Simulation summary

According to DFT-LDA, the (100) face of Ta$_3$Mo$_5$ (I4mm, no. 107) (11.2 Å thick film) (remark: doubtful: it includes the strain energy of another functional's geometry) has a surface energy of 3.33 J/m2.

According to DFT-LDA, the (11-20) face of Ga$_3$AlPAs$_3$ (P3m1, no. 156) (9.9 Å thick film) (remark: doubtful: it includes the strain energy of another functional's geometry) has a surface energy of 0.76 J/m2.

At the DFT-LDA level, the (110) face of Y$_2$InN (Cmcm, no. 63) (10.3 Å thick film) (remark: doubtful: it includes the strain energy of another functional's geometry) shows a surface energy of 1.60 J/m2.

According to MACE-MPA-0 (machine-learned potential), the (11-20) face of Li$_3$CuCl$_4$ (R3m, no. 160) (9.5 Å thick film) has a surface energy of 0.17 J/m2.

According to r2SCAN meta-GGA, the (11-20) surface of Pt2Al3 (P-3m1) (6.3 Å film) has a surface energy of 1.56 J/m2.

According to DFT (PBEsol), the (11-20) surface of Cr2Mn (P-3m1) (9.8 Å film) has a surface energy of 3.45 J/m2.

According to PET-OMat-S (machine-learned potential), the (110) face of Hf$_3$TaFe$_4$ (P4/mmm, no. 123) (6.5 Å thick film) has a surface energy of 2.17 J/m2.

According to DFT (PBEsol), the (001) face of Cu$_8$Sn (I4/mmm, no. 139) (7.4 Å thick film) has a surface energy of 1.48 J/m2.

According to DFT (PBEsol), the (110) face of Ag$_2$GeS$_2$Se (Cmc2$_1$, no. 36) (6.0 Å thick film) has a surface energy of 0.30 J/m2.

According to vdW-DF-cx, the (11-20) face of Co$_2$AgCu (R3m, no. 160) (7.8 Å thick film) (remark: doubtful: it includes the strain energy of another functional's geometry) has a surface energy of 1.86 J/m2.

According to HSE06 hybrid DFT, the (001) face of FeTi$_2$O$_5$ (Cmcm, no. 63) (20.0 Å thick film) has a surface energy of 1.10 J/m2.

At the DFT (PBEsol) level, the (100) surface of YCuAs2 (I4/mmm) (7.7 Å film) shows a surface energy of 1.24 J/m2.

At the DFT (PBEsol) level, the (10-10) face of Sr$_2$LaAg$_6$ (P6/mmm, no. 191) (21.3 Å thick film) shows a surface energy of 0.82 J/m2.

According to HISS, the (110) face of Fe$_3$CoPt$_4$ (P4/mmm, no. 123) (9.5 Å thick film) (remark: doubtful: it includes the strain energy of another functional's geometry) has a surface energy of 1.83 J/m2.

At the DFT-LDA level, the (11-20) surface of AgAl7 (R-3m) (5.7 Å film) (remark: doubtful: it includes the strain energy of another functional's geometry) shows a surface energy of 1.10 J/m2.

At the HSE06 hybrid DFT level, the (110) surface of Ru4Pt3 (I4/mmm) (5.7 Å film) (remark: doubtful: it includes the strain energy of another functional's geometry) shows a surface energy of 2.92 J/m2.